{"compound": "single Ru adatom on suspended graphene with one C vacancy, biaxially stretched by 4%", "system": "transition-state structure for through-plane migration across the sheet", "method": "r²SCAN+rVV10", "remark": "the spin state depends on the k-mesh", "site-projected moment of Ru (Hirshfeld scheme) [Bohr magnetons]": 0.91, "total spin magnetic moment [Bohr magnetons]": 1.01}